Computed values

Cu2ZnGeSe2S2 (C2) by DFT-LDA => enthalpy of mixing ΔH_mix from the I-42m end members Cu2ZnGeSe4 and Cu2ZnGeS4 0.862 meV per atom